Relaxed structures from a DFT study of As on N's site next to Li on Ga's site in GaN (P63mc)

They can include metastable forms and reference structures, such as a clean host or a free molecule. Learned potentials proposed many of the starting structures, and made any amorphous part.

A periodic cell (AsGa149LiN149), relaxed in DD-r2SCAN (18.4% exact exchange):
300
Lattice="15.8551 0 0 -7.9275 13.7309 0 0 0 15.4707" pbc="T T T"
Ga -0.005 1.798 0.001
Ga 3.177 1.803 0.002
Ga 12.699 1.861 0
Ga 1.608 4.472 0.011
Ga -1.579 4.557 0.004
Ga 7.923 4.597 -0.002
Ga -3.131 7.334 0.013
Ga 3.106 7.293 0.008
Ga 6.319 7.323 0.001
Ga 9.518 7.33 0.001
Ga -4.74 10.071 0.001
Ga 4.706 10.093 0
Ga -6.346 12.799 0
Ga -3.173 12.841 0.003
Ga 0.071 7.107 0.098
Ga -1.599 10.215 0.099
Li 2.174 10.647 0.428
N -0.004 1.811 1.945
N 3.169 1.814 1.946
N 6.333 1.842 1.944
N 9.512 1.845 1.938
N 12.685 1.832 1.943
N -1.586 4.563 1.948
N 4.748 4.576 1.942
N 7.924 4.586 1.943
N 11.1 4.584 1.943
N 6.331 7.323 1.942
N 9.511 7.325 1.944
N -4.755 10.062 1.942
N 4.72 10.06 1.927
N 7.913 10.062 1.937
N -6.347 12.802 1.944
N -3.172 12.814 1.948
N -0.007 12.835 1.949
N 3.157 12.823 1.931
N 6.33 12.804 1.94
N 1.587 4.542 1.956
N -3.163 7.321 1.954
N -0.003 7.263 2.021
N 3.154 7.311 1.95
N -1.59 10.079 1.998
N 1.589 10.09 2.13
Ga 1.583 0.902 2.58
Ga 4.759 0.915 2.582
Ga 7.924 0.931 2.572
Ga 11.092 0.921 2.572
Ga 14.261 0.905 2.578
Ga -0.004 3.641 2.585
Ga 3.176 3.642 2.586
Ga 6.338 3.669 2.577
Ga 9.511 3.671 2.575
Ga 12.679 3.658 2.581
Ga -1.598 6.383 2.616
Ga 1.595 6.369 2.617
Ga 4.746 6.405 2.577
Ga 7.922 6.414 2.578
Ga 11.097 6.411 2.579
Ga -3.175 9.147 2.598
Ga 0.029 9.146 2.586
Ga 3.135 9.14 2.615
Ga 6.322 9.152 2.57
Ga 9.506 9.154 2.575
Ga -4.756 11.896 2.579
Ga -1.577 11.924 2.605
Ga 1.563 11.913 2.627
Ga 4.732 11.902 2.57
Ga 7.917 11.894 2.576
N 1.584 0.908 4.524
N 4.757 0.914 4.525
N 7.924 0.93 4.519
N 11.097 0.924 4.517
N 14.265 0.909 4.522
N -0.004 3.65 4.527
N 3.174 3.651 4.528
N 6.341 3.666 4.521
N 9.511 3.67 4.52
N 12.679 3.66 4.524
N -1.598 6.393 4.549
N 1.591 6.389 4.549
N 4.758 6.401 4.521
N 7.924 6.413 4.522
N 11.094 6.41 4.523
N -0.017 9.136 4.548
N -3.179 9.151 4.535
N 6.338 9.155 4.513
N 9.509 9.156 4.519
N -4.759 11.897 4.523
N -1.588 11.906 4.539
N 4.75 11.897 4.513
N 7.923 11.896 4.52
N 3.185 9.136 4.56
N 1.58 11.929 4.568
Ga 1.581 10.069 5.13
Ga -0.003 1.82 5.158
Ga 3.17 1.822 5.16
Ga 6.34 1.837 5.156
Ga 9.511 1.838 5.152
Ga 12.681 1.831 5.155
Ga -1.589 4.563 5.165
Ga 1.585 4.557 5.164
Ga 4.756 4.574 5.159
Ga 7.925 4.581 5.156
Ga 11.096 4.58 5.157
Ga -3.178 7.321 5.166
Ga -0.004 7.312 5.162
Ga 3.177 7.31 5.169
Ga 6.337 7.325 5.154
Ga 9.51 7.325 5.157
Ga -4.763 10.069 5.16
Ga -1.588 10.067 5.159
Ga 4.757 10.069 5.159
Ga 7.922 10.066 5.155
Ga -6.346 12.809 5.157
Ga -3.176 12.816 5.161
Ga -0.007 12.836 5.166
Ga 3.175 12.827 5.159
Ga 6.336 12.81 5.153
N -0.001 1.823 7.102
N 3.17 1.825 7.103
N 6.338 1.837 7.1
N 9.513 1.839 7.096
N 12.686 1.834 7.098
N -1.585 4.568 7.104
N 1.585 4.561 7.103
N 4.756 4.576 7.102
N 7.926 4.582 7.101
N 11.099 4.581 7.102
N -3.176 7.323 7.105
N 0 7.312 7.105
N 3.175 7.311 7.104
N 6.34 7.326 7.101
N 9.512 7.326 7.103
N -4.761 10.07 7.104
N -1.592 10.073 7.103
N 1.587 10.074 7.089
N 4.766 10.075 7.098
N 7.926 10.067 7.101
N -6.344 12.81 7.102
N -3.178 12.817 7.103
N -0.011 12.833 7.1
N 3.184 12.828 7.097
N 6.343 12.813 7.098
Ga 1.585 0.91 7.735
Ga 4.758 0.916 7.736
Ga 7.926 0.928 7.734
Ga 11.099 0.925 7.731
Ga 14.267 0.912 7.733
Ga -0.002 3.652 7.737
Ga 3.174 3.654 7.736
Ga 6.342 3.665 7.736
Ga 9.512 3.667 7.734
Ga 12.682 3.662 7.737
Ga -1.592 6.4 7.724
Ga 1.59 6.394 7.721
Ga 4.759 6.405 7.738
Ga 7.926 6.411 7.735
Ga 11.096 6.41 7.739
Ga -3.175 9.154 7.731
Ga 0.001 9.153 7.708
Ga 3.177 9.15 7.703
Ga 6.341 9.155 7.739
Ga 9.511 9.155 7.739
Ga -4.758 11.899 7.738
Ga -1.587 11.907 7.726
Ga 1.586 11.918 7.695
Ga 4.757 11.901 7.735
Ga 7.925 11.898 7.735
N 3.188 9.144 9.64
N 1.589 11.94 9.626
N 1.586 0.909 9.68
N 4.76 0.916 9.679
N 7.928 0.932 9.675
N 11.1 0.933 9.672
N 14.268 0.912 9.677
N -0.001 3.654 9.679
N 3.176 3.654 9.679
N 6.342 3.668 9.68
N 9.514 3.673 9.678
N 12.684 3.667 9.68
N -1.595 6.399 9.663
N 1.597 6.389 9.658
N 4.758 6.406 9.682
N 7.928 6.414 9.681
N 11.1 6.414 9.685
N -3.173 9.153 9.675
N 0.006 9.152 9.656
N 6.341 9.156 9.686
N 9.515 9.157 9.686
N -4.754 11.898 9.684
N -1.583 11.91 9.666
N 4.756 11.898 9.678
N 7.927 11.898 9.681
Ga 1.614 10.107 10.202
Ga 0 1.823 10.312
Ga 3.173 1.824 10.312
Ga 6.343 1.837 10.314
Ga 9.513 1.842 10.31
Ga 12.687 1.837 10.309
Ga -1.583 4.575 10.312
Ga 1.588 4.564 10.307
Ga 4.755 4.577 10.315
Ga 7.927 4.583 10.313
Ga 11.1 4.583 10.314
Ga -3.165 7.325 10.313
Ga 0.006 7.299 10.251
Ga 3.166 7.323 10.298
Ga 6.34 7.324 10.314
Ga 9.514 7.326 10.316
Ga -4.752 10.068 10.319
Ga -1.586 10.08 10.27
Ga 4.749 10.068 10.31
Ga 7.926 10.069 10.317
Ga -6.341 12.811 10.314
Ga -3.167 12.817 10.312
Ga 0.005 12.829 10.297
Ga 3.172 12.831 10.297
Ga 6.34 12.814 10.312
N 1.638 10.15 12.101
N 1.588 4.553 12.248
N 0.014 7.289 12.183
N 3.152 7.327 12.248
N -1.568 10.08 12.221
N -0.001 12.837 12.234
N 3.186 12.849 12.23
N 0.001 1.818 12.257
N 3.172 1.818 12.254
N 6.34 1.843 12.257
N 12.695 1.846 12.251
N 9.513 1.85 12.253
N -1.575 4.58 12.258
N 4.75 4.584 12.26
N 7.926 4.589 12.258
N 11.104 4.591 12.26
N -3.153 7.331 12.264
N 6.334 7.325 12.26
N 9.517 7.327 12.263
N -4.738 10.063 12.27
N 4.735 10.065 12.27
N 7.923 10.063 12.266
N -6.34 12.804 12.26
N -3.164 12.812 12.257
N 6.34 12.81 12.258
Ga 0.077 9.166 12.629
Ga 3.108 9.172 12.845
Ga 1.588 0.906 12.89
Ga 4.764 0.915 12.887
Ga 7.93 0.928 12.894
Ga 11.102 0.939 12.878
Ga 14.266 0.912 12.887
Ga 0.002 3.647 12.889
Ga 3.175 3.647 12.888
Ga 6.34 3.672 12.892
Ga 9.514 3.678 12.89
Ga 12.69 3.673 12.888
Ga -1.561 6.414 12.882
Ga 1.581 6.38 12.884
Ga 4.739 6.418 12.888
Ga 7.925 6.417 12.892
Ga 11.11 6.42 12.894
Ga -3.132 9.163 12.89
Ga 6.324 9.155 12.882
Ga 9.519 9.156 12.891
Ga -4.747 11.899 12.892
Ga -1.563 11.91 12.88
Ga 1.597 11.936 12.894
Ga 4.739 11.909 12.876
Ga 7.924 11.897 12.89
N 1.586 0.896 14.837
N 4.763 0.921 14.832
N 14.26 0.902 14.834
N 7.917 0.968 14.835
N 11.119 1.002 14.82
N -0.006 3.622 14.837
N 3.196 3.615 14.831
N 6.336 3.69 14.836
N 9.514 3.701 14.834
N 12.69 3.684 14.832
N 1.623 6.249 14.829
N -1.559 6.397 14.839
N 4.726 6.432 14.836
N 7.92 6.432 14.837
N 11.122 6.439 14.842
N 2.835 9.131 14.806
N -3.082 9.178 14.848
N 6.272 9.159 14.834
N 9.514 9.163 14.839
N -4.748 11.898 14.839
N 4.725 11.904 14.829
N 7.916 11.892 14.835
N -1.581 11.962 14.829
N 1.616 12.08 14.778
As 0.647 9.248 14.886
Ga 3.164 12.92 15.438
Ga 6.338 1.855 15.469
Ga 9.508 1.866 15.46
Ga 4.744 4.585 15.468
Ga 11.106 4.599 15.469
Ga 7.906 10.067 15.467
Ga 0.044 12.848 15.461
Ga 6.328 12.806 15.469

A periodic cell (AsGa149LiN149, charge -1, net moment 1 μB), relaxed in DD-r2SCAN (18.4% exact exchange):
300
Lattice="15.8551 0 0 -7.9275 13.7309 0 0 0 15.4707" pbc="T T T"
Ga 3.168 1.83 0.001
Ga 12.685 1.83 0.001
Ga -0.001 7.085 0.027
Ga 7.926 10.072 0.001
Ga -1.794 10.189 0.027
Ga 1.791 10.189 0.027
N -0.001 1.827 1.944
N 3.167 1.83 1.948
N 6.339 1.833 1.943
N 9.513 1.833 1.944
N 12.685 1.83 1.948
N -1.59 4.563 1.948
N 1.587 4.563 1.948
N 4.756 4.575 1.943
N 7.926 4.577 1.945
N 11.097 4.575 1.944
N -3.173 7.323 1.944
N 3.171 7.323 1.944
N 6.343 7.324 1.943
N 9.51 7.324 1.944
N -4.772 10.074 1.948
N 4.769 10.074 1.948
N 7.926 10.073 1.948
N -6.347 12.818 1.944
N -3.183 12.826 1.948
N -0.001 12.817 1.944
N 3.18 12.826 1.948
N 6.345 12.818 1.944
N -0.001 7.289 1.959
N -1.617 10.087 1.959
N 1.614 10.087 1.959
Ga -0.001 9.154 2.523
Ga 1.583 0.915 2.58
Ga 4.753 0.921 2.582
Ga 7.926 0.919 2.572
Ga 11.099 0.921 2.582
Ga 14.269 0.915 2.58
Ga -0.001 3.656 2.579
Ga 3.174 3.657 2.582
Ga 6.341 3.662 2.577
Ga 9.511 3.662 2.577
Ga 12.679 3.657 2.582
Ga -1.6 6.395 2.585
Ga 1.597 6.395 2.585
Ga 4.758 6.406 2.572
Ga 7.926 6.407 2.577
Ga 11.095 6.406 2.572
Ga -3.19 9.15 2.585
Ga 3.188 9.15 2.585
Ga 6.347 9.153 2.582
Ga 9.506 9.153 2.582
Ga -4.763 11.904 2.579
Ga -1.592 11.918 2.585
Ga 1.589 11.918 2.585
Ga 4.761 11.904 2.579
Ga 7.926 11.902 2.58
N 1.584 0.916 4.524
N 4.755 0.918 4.524
N 7.926 0.919 4.518
N 11.097 0.919 4.524
N 14.268 0.916 4.524
N -0.001 3.659 4.522
N 3.172 3.66 4.524
N 6.341 3.662 4.522
N 9.511 3.662 4.522
N 12.68 3.661 4.524
N -1.59 6.405 4.525
N 1.587 6.404 4.525
N 4.758 6.406 4.518
N 7.926 6.407 4.522
N 11.094 6.406 4.518
N -3.177 9.153 4.525
N -0.001 9.154 4.486
N 3.174 9.153 4.525
N 6.343 9.153 4.524
N 9.509 9.153 4.524
N -4.76 11.902 4.522
N -1.588 11.905 4.525
N 1.585 11.905 4.525
N 4.758 11.902 4.522
N 7.926 11.901 4.524
Ga -0.001 7.33 5.146
Ga -1.581 10.066 5.146
Ga 1.579 10.066 5.146
Ga -0.001 1.83 5.159
Ga 3.17 1.831 5.159
Ga 6.342 1.832 5.157
Ga 9.511 1.832 5.157
Ga 12.683 1.831 5.159
Ga -1.587 4.574 5.156
Ga 1.584 4.574 5.156
Ga 4.757 4.578 5.157
Ga 7.926 4.577 5.157
Ga 11.096 4.578 5.157
Ga -3.177 7.321 5.153
Ga 3.174 7.321 5.153
Ga 6.341 7.322 5.157
Ga 9.511 7.322 5.157
Ga -4.761 10.071 5.156
Ga 4.758 10.071 5.156
Ga 7.926 10.07 5.159
Ga -6.344 12.816 5.159
Ga -3.176 12.818 5.156
Ga -0.001 12.821 5.153
Ga 3.173 12.818 5.156
Ga 6.341 12.816 5.159
N -0.001 1.83 7.101
N 3.169 1.831 7.101
N 6.341 1.832 7.1
N 9.511 1.832 7.1
N 12.683 1.831 7.101
N -1.587 4.573 7.095
N 1.584 4.573 7.095
N 4.756 4.577 7.1
N 7.926 4.577 7.1
N 11.096 4.577 7.1
N -3.177 7.321 7.09
N -0.001 7.327 7.092
N 3.174 7.321 7.09
N 6.341 7.322 7.1
N 9.511 7.322 7.1
N -4.762 10.072 7.095
N -1.583 10.067 7.092
N 1.58 10.067 7.092
N 4.759 10.072 7.095
N 7.926 10.07 7.101
N -6.344 12.816 7.101
N -3.176 12.818 7.095
N -0.001 12.821 7.09
N 3.174 12.818 7.095
N 6.341 12.816 7.101
Ga 1.584 0.916 7.737
Ga 4.756 0.915 7.736
Ga 7.926 0.915 7.738
Ga 11.097 0.915 7.736
Ga 14.268 0.916 7.737
Ga -0.001 3.663 7.737
Ga 3.17 3.662 7.736
Ga 6.34 3.662 7.737
Ga 9.512 3.662 7.736
Ga 12.683 3.662 7.736
Ga -1.59 6.407 7.723
Ga 1.587 6.407 7.723
Ga 4.755 6.408 7.738
Ga 7.926 6.408 7.737
Ga 11.098 6.408 7.738
Ga -3.175 9.152 7.723
Ga 3.172 9.152 7.723
Ga 6.34 9.154 7.736
Ga 9.512 9.154 7.736
Ga -4.757 11.9 7.737
Ga -1.586 11.903 7.723
Ga 1.583 11.903 7.723
Ga 4.755 11.9 7.737
Ga 7.926 11.9 7.737
Ga -0.001 9.154 7.757
N 1.584 0.915 9.678
N 4.755 0.919 9.675
N 7.926 0.918 9.679
N 11.097 0.919 9.675
N 14.269 0.915 9.678
N -0.001 3.662 9.677
N 3.173 3.66 9.675
N 6.341 3.662 9.678
N 9.511 3.662 9.678
N 12.68 3.66 9.675
N -1.602 6.397 9.653
N 1.6 6.397 9.653
N 4.757 6.407 9.679
N 7.926 6.407 9.678
N 11.095 6.407 9.679
N -3.19 9.146 9.654
N 3.187 9.146 9.654
N -0.001 9.154 9.706
N 6.344 9.152 9.675
N 9.508 9.152 9.675
N -4.758 11.9 9.677
N -1.589 11.919 9.654
N 1.586 11.919 9.654
N 4.755 11.9 9.677
N 7.926 11.901 9.678
Ga -0.001 1.833 10.315
Ga 3.17 1.831 10.312
Ga 6.341 1.83 10.314
Ga 9.511 1.83 10.314
Ga 12.682 1.831 10.312
Ga -1.59 4.577 10.317
Ga 1.587 4.577 10.317
Ga 4.755 4.578 10.314
Ga 7.926 4.577 10.313
Ga 11.098 4.578 10.314
Ga -3.168 7.326 10.315
Ga -0.001 7.282 10.307
Ga 3.166 7.326 10.315
Ga 6.34 7.323 10.314
Ga 9.512 7.323 10.314
Ga -4.759 10.067 10.317
Ga -1.622 10.09 10.307
Ga 1.62 10.09 10.307
Ga 4.756 10.067 10.317
Ga 7.926 10.069 10.312
Ga -6.342 12.815 10.315
Ga -3.171 12.818 10.317
Ga -0.001 12.811 10.315
Ga 3.168 12.818 10.317
Ga 6.339 12.815 10.315
N -0.001 7.197 12.198
Li -0.001 9.154 12.151
N -1.696 10.132 12.198
N 1.693 10.132 12.198
N -0.001 1.827 12.257
N 3.169 1.83 12.253
N 6.342 1.835 12.258
N 9.51 1.835 12.258
N 12.684 1.83 12.253
N -1.601 4.552 12.255
N 1.599 4.552 12.255
N 4.759 4.576 12.258
N 7.926 4.577 12.256
N 11.093 4.576 12.258
N -3.175 7.322 12.259
N 3.173 7.321 12.259
N 6.343 7.32 12.258
N 9.509 7.32 12.258
N -4.786 10.069 12.255
N 4.784 10.069 12.255
N 7.926 10.071 12.253
N -6.347 12.818 12.257
N -3.186 12.841 12.255
N -0.001 12.819 12.259
N 3.184 12.841 12.255
N 6.344 12.818 12.257
Ga 1.585 0.916 12.886
Ga 4.753 0.922 12.887
Ga 7.926 0.909 12.89
Ga 11.1 0.922 12.887
Ga 14.267 0.916 12.886
Ga -0.001 3.666 12.882
Ga 3.174 3.657 12.887
Ga 6.342 3.663 12.89
Ga 9.51 3.663 12.89
Ga 12.679 3.657 12.887
Ga -1.567 6.411 12.876
Ga 1.564 6.411 12.877
Ga 4.749 6.411 12.89
Ga 7.926 6.406 12.89
Ga 11.103 6.411 12.89
Ga -3.16 9.17 12.877
Ga 3.157 9.17 12.877
Ga 6.347 9.153 12.887
Ga 9.505 9.153 12.887
Ga -4.755 11.898 12.882
Ga -1.594 11.882 12.877
Ga 1.592 11.882 12.877
Ga 4.752 11.898 12.882
Ga 7.926 11.899 12.886
As -0.001 9.154 14.535
N 1.584 0.916 14.835
N 4.746 0.945 14.833
N 7.926 0.924 14.838
N 11.106 0.945 14.833
N 14.268 0.916 14.835
N -0.001 3.645 14.836
N 3.191 3.64 14.833
N 12.662 3.64 14.833
N 6.345 3.664 14.836
N 9.508 3.664 14.836
N -1.636 6.321 14.836
N 1.634 6.321 14.836
N 4.763 6.404 14.838
N 7.926 6.403 14.836
N 11.09 6.404 14.838
N 6.37 9.147 14.833
N 9.482 9.147 14.833
N -3.273 9.155 14.836
N 3.27 9.155 14.836
N -4.772 11.909 14.836
N 4.769 11.909 14.836
N 7.926 11.901 14.835
N -1.638 11.987 14.836
N 1.635 11.987 14.836
Ga -0.001 1.822 15.467
Ga 6.342 1.835 15.466
Ga 9.511 1.835 15.466
Ga -1.612 4.523 15.469
Ga 1.609 4.523 15.469
Ga 4.759 4.576 15.466
Ga 7.926 4.577 15.468
Ga 11.093 4.576 15.466
Ga -3.173 7.323 15.461
Ga 3.171 7.323 15.461
Ga 6.344 7.321 15.466
Ga 9.509 7.321 15.466
Ga -4.818 10.075 15.469
Ga 4.815 10.075 15.469
Ga -6.351 12.82 15.467
Ga -0.001 12.817 15.461
Ga 6.348 12.82 15.467
Ga -3.207 12.865 15.469
Ga 3.205 12.865 15.469

A periodic cell (AsGa149LiN149, charge -2), relaxed in DD-r2SCAN (18.4% exact exchange):
300
Lattice="15.8551 0 0 -7.9275 13.7309 0 0 0 15.4707" pbc="T T T"
Ga 3.168 1.83 0
Ga 12.684 1.83 0
Ga 7.926 10.071 0
Ga -0.001 7.153 0.053
Ga -1.734 10.155 0.053
Ga 1.732 10.155 0.053
N -0.001 1.826 1.944
N 3.167 1.829 1.948
N 6.339 1.834 1.943
N 9.513 1.834 1.943
N 12.686 1.829 1.948
N -1.592 4.56 1.948
N 1.589 4.56 1.948
N 4.757 4.574 1.943
N 7.926 4.577 1.945
N 11.096 4.575 1.943
N -3.174 7.322 1.945
N 3.171 7.322 1.945
N 6.344 7.323 1.943
N 9.509 7.323 1.943
N -4.775 10.074 1.948
N 4.772 10.074 1.948
N 7.926 10.073 1.948
N -6.348 12.818 1.944
N -3.185 12.828 1.948
N -0.001 12.817 1.944
N 3.182 12.828 1.948
N 6.345 12.818 1.944
N -0.001 7.274 1.997
N -1.629 10.094 1.997
N 1.627 10.094 1.997
Ga -0.001 9.154 2.509
Ga 1.583 0.915 2.579
Ga 4.753 0.921 2.579
Ga 7.926 0.916 2.568
Ga 11.099 0.921 2.579
Ga 14.269 0.915 2.579
Ga -0.001 3.657 2.575
Ga 3.173 3.657 2.579
Ga 6.341 3.662 2.576
Ga 9.511 3.662 2.576
Ga 12.679 3.657 2.579
Ga -1.6 6.392 2.589
Ga 1.597 6.392 2.588
Ga 4.756 6.407 2.568
Ga 7.926 6.408 2.576
Ga 11.097 6.408 2.568
Ga -3.192 9.151 2.588
Ga 3.19 9.151 2.588
Ga 6.346 9.153 2.579
Ga 9.506 9.153 2.579
Ga -4.762 11.903 2.575
Ga -1.594 11.919 2.588
Ga 1.591 11.919 2.588
Ga 4.759 11.903 2.575
Ga 7.926 11.902 2.579
N 1.584 0.915 4.525
N 4.755 0.92 4.523
N 7.926 0.924 4.515
N 11.098 0.92 4.523
N 14.268 0.915 4.525
N -0.001 3.657 4.52
N 3.174 3.659 4.523
N 6.342 3.662 4.522
N 9.511 3.662 4.522
N 12.679 3.659 4.523
N -1.596 6.4 4.53
N 1.593 6.4 4.53
N 4.762 6.404 4.515
N 7.926 6.407 4.522
N 11.09 6.404 4.515
N -3.184 9.151 4.53
N -0.001 9.154 4.486
N 3.181 9.151 4.529
N 6.345 9.152 4.523
N 9.507 9.152 4.523
N -4.762 11.903 4.52
N -1.59 11.912 4.53
N 1.587 11.912 4.53
N 4.759 11.903 4.52
N 7.926 11.901 4.525
Ga -0.001 7.329 5.135
Ga -1.582 10.067 5.135
Ga 1.579 10.067 5.135
Ga -0.001 1.831 5.16
Ga 3.17 1.831 5.16
Ga 6.342 1.832 5.156
Ga 9.511 1.832 5.156
Ga 12.682 1.831 5.159
Ga -1.587 4.571 5.155
Ga 1.585 4.571 5.155
Ga 4.757 4.577 5.156
Ga 7.926 4.577 5.157
Ga 11.096 4.578 5.156
Ga -3.18 7.319 5.151
Ga 3.177 7.319 5.15
Ga 6.341 7.322 5.156
Ga 9.511 7.322 5.156
Ga -4.763 10.072 5.155
Ga 4.76 10.072 5.155
Ga 7.926 10.069 5.159
Ga -6.344 12.816 5.16
Ga -3.177 12.819 5.155
Ga -0.001 12.824 5.151
Ga 3.174 12.819 5.155
Ga 6.341 12.816 5.16
N -0.001 1.83 7.102
N 3.169 1.831 7.101
N 6.341 1.832 7.099
N 9.512 1.832 7.099
N 12.683 1.831 7.101
N -1.587 4.568 7.092
N 1.584 4.568 7.092
N 4.756 4.577 7.099
N 7.926 4.577 7.101
N 11.096 4.577 7.099
N -3.182 7.318 7.083
N -0.001 7.323 7.079
N 3.179 7.318 7.082
N 6.342 7.323 7.099
N 9.511 7.323 7.099
N -4.766 10.074 7.092
N -1.588 10.07 7.079
N 1.585 10.07 7.079
N 4.764 10.074 7.092
N 7.926 10.07 7.101
N -6.345 12.816 7.102
N -3.181 12.821 7.092
N -0.001 12.827 7.083
N 3.178 12.821 7.092
N 6.342 12.816 7.102
Ga 1.584 0.916 7.739
Ga 4.755 0.915 7.738
Ga 7.926 0.914 7.74
Ga 11.097 0.915 7.738
Ga 14.268 0.916 7.739
Ga -0.001 3.663 7.739
Ga 3.169 3.662 7.738
Ga 6.34 3.661 7.738
Ga 9.512 3.661 7.738
Ga 12.684 3.662 7.738
Ga -1.592 6.406 7.713
Ga 1.589 6.406 7.713
Ga 4.754 6.408 7.739
Ga 7.926 6.409 7.738
Ga 11.098 6.409 7.74
Ga -3.176 9.151 7.713
Ga -0.001 9.154 7.735
Ga 3.174 9.151 7.712
Ga 6.34 9.154 7.738
Ga 9.513 9.155 7.738
Ga -4.757 11.9 7.739
Ga -1.586 11.905 7.712
Ga 1.583 11.905 7.712
Ga 4.754 11.9 7.739
Ga 7.926 11.9 7.739
N -1.61 6.394 9.634
N 1.607 6.394 9.634
N -3.196 9.141 9.634
N 3.193 9.141 9.634
N -1.587 11.927 9.634
N 1.584 11.927 9.634
N 1.584 0.915 9.68
N 4.754 0.919 9.677
N 7.926 0.92 9.679
N 11.098 0.919 9.677
N 14.269 0.915 9.679
N -0.001 3.663 9.678
N 3.172 3.659 9.677
N 6.341 3.662 9.679
N 9.511 3.662 9.68
N 12.68 3.659 9.677
N 4.759 6.406 9.679
N 7.926 6.407 9.679
N 11.093 6.406 9.679
N -0.001 9.154 9.668
N 6.344 9.153 9.677
N 9.508 9.153 9.677
N -4.757 11.9 9.678
N 4.754 11.9 9.678
N 7.926 11.901 9.679
Ga -0.001 1.835 10.317
Ga 3.171 1.832 10.316
Ga 6.341 1.829 10.317
Ga 9.511 1.829 10.316
Ga 12.681 1.832 10.315
Ga -1.588 4.586 10.321
Ga 1.586 4.586 10.321
Ga 4.754 4.579 10.317
Ga 7.926 4.577 10.315
Ga 11.099 4.579 10.317
Ga -3.164 7.328 10.312
Ga -0.001 7.285 10.282
Ga 3.161 7.328 10.312
Ga 6.339 7.324 10.317
Ga 9.514 7.324 10.317
Ga -4.751 10.064 10.321
Ga -1.62 10.089 10.282
Ga 1.617 10.089 10.282
Ga 4.748 10.064 10.321
Ga 7.926 10.068 10.315
Ga -6.34 12.814 10.317
Ga -3.164 12.813 10.321
Ga -0.001 12.806 10.312
Ga 3.161 12.813 10.321
Ga 6.337 12.814 10.317
N -0.001 7.154 12.137
N -1.734 10.154 12.137
N 1.731 10.154 12.137
N -0.001 1.828 12.258
N 3.169 1.831 12.255
N 6.343 1.835 12.259
N 9.509 1.835 12.259
N 12.683 1.831 12.255
N -1.605 4.551 12.257
N 1.602 4.551 12.257
N 4.76 4.577 12.259
N 7.926 4.577 12.257
N 11.092 4.577 12.259
N -3.173 7.323 12.256
N 3.17 7.323 12.255
N 6.343 7.319 12.259
N 9.509 7.319 12.259
Li -0.001 9.154 12.256
N -4.79 10.067 12.257
N 4.787 10.067 12.257
N 7.926 10.07 12.255
N -6.346 12.817 12.258
N -3.186 12.845 12.257
N -0.001 12.816 12.255
N 3.183 12.845 12.256
N 6.344 12.818 12.258
Ga 1.586 0.917 12.887
Ga 4.754 0.919 12.889
Ga 7.926 0.901 12.89
Ga 11.099 0.919 12.889
Ga 14.267 0.917 12.887
Ga -0.001 3.671 12.881
Ga 3.172 3.659 12.889
Ga 6.342 3.662 12.891
Ga 9.511 3.662 12.891
Ga 12.68 3.659 12.889
Ga -1.551 6.424 12.876
Ga 1.548 6.424 12.876
Ga 4.742 6.415 12.89
Ga 7.926 6.407 12.891
Ga 11.11 6.415 12.89
Ga -3.141 9.177 12.876
Ga 3.138 9.177 12.876
Ga 6.345 9.154 12.889
Ga 9.508 9.154 12.889
Ga -4.75 11.896 12.881
Ga -1.591 11.861 12.876
Ga 1.589 11.861 12.876
Ga 4.747 11.896 12.881
Ga 7.926 11.899 12.887
As -0.001 9.154 14.503
N 1.584 0.915 14.836
N 4.746 0.943 14.836
N 7.926 0.921 14.838
N 11.106 0.943 14.836
N 14.269 0.915 14.836
N -0.001 3.644 14.836
N 3.189 3.641 14.836
N 12.664 3.641 14.836
N 6.344 3.664 14.837
N 9.508 3.664 14.837
N -1.627 6.327 14.839
N 1.624 6.327 14.839
N 4.76 6.405 14.838
N 7.926 6.404 14.837
N 11.092 6.405 14.838
N 6.369 9.148 14.836
N 9.484 9.148 14.836
N -3.262 9.16 14.838
N 3.259 9.16 14.839
N -4.773 11.909 14.836
N 4.77 11.909 14.836
N 7.926 11.901 14.836
N -1.637 11.975 14.838
N 1.634 11.975 14.839
Ga -0.001 1.825 15.465
Ga 6.342 1.832 15.464
Ga 9.51 1.832 15.464
Ga -1.606 4.536 15.465
Ga 1.604 4.536 15.465
Ga 4.756 4.578 15.464
Ga 7.926 4.577 15.467
Ga 11.096 4.578 15.464
Ga -3.161 7.33 15.455
Ga 3.158 7.33 15.455
Ga 6.341 7.322 15.464
Ga 9.512 7.322 15.464
Ga -4.804 10.074 15.465
Ga 4.801 10.074 15.465
Ga -6.349 12.819 15.465
Ga -0.001 12.802 15.455
Ga 6.346 12.819 15.465
Ga -3.199 12.853 15.465
Ga 3.196 12.853 15.465
